Simulation summary

r²SCAN predicts that Y3Ru2Zn intermetallic (space group #123) has a volume of 20.7 Å³ per atom.
r²SCAN predicts that neutral Si on the Al site in La3PdAl3Si2 (lanthanum palladium aluminum silicide) (space group #157) (calculated in a cell of 27 atoms) has a mean density of states in a window of roughly ±0.4 eV centred on EF of 0.419 states/eV per atom.